Simulation summary

[HSE] diamond-cubic Ge [Fd-3m], Bi on Ge's site next to a vacancy of Ge, at the measured lattice, charge 0, spin 1/2, about Cs symmetry, nucleus: Ge with 3 Ge at 2.44 to 2.45 Å and 1 Bi at 2.76 Å, 4.58 Å from the atom with the most spin, mean of 2 alike (remark: probably depends on the cell's size; sensitive to the k-mesh; the isotropic part lacks core polarization): isotropic ⁷³Ge hyperfine constant = -7.08 MHz, ⁷³Ge axial hyperfine parameter b (defined by A∥ = a + 2b) = -2.21 MHz
[PBEsol on HSE06 geometries] rutile GeO2 [P42/mnm], Cr_Ge center, charge +1, spin 1/2, about D2h symmetry, nucleus: Ge with 6 O at 1.86 to 1.92 Å, 3.44 Å from the atom with the most spin, mean of 4 alike (remark: the isotropic part lacks core polarization): isotropic ⁷³Ge hyperfine constant = -1.02 MHz, ⁷³Ge axial hyperfine parameter b (defined by A∥ = a + 2b) = -0.09 MHz